According to PBE+D3(BJ), YBiO2Te in I4mm, No. 107 (uniaxially strained by +0.8% along [100]) has a lowest optical phonon at the zone centre (negative if imaginary) of 60.48 cm⁻¹ and a mean electronic relative permittivity of 11.30. According to r2SCAN meta-GGA, LiSbO3 (lithium metaantimonate) in R-3, No. 148 has a lowest optical phonon at the zone centre (negative if imaginary) of 145.3 cm⁻¹, a mean electronic relative permittivity of 3.349, a long-wavelength refractive index (mean over directions) of 1.830 and a birefringence (extraordinary less ordinary index) of -0.191.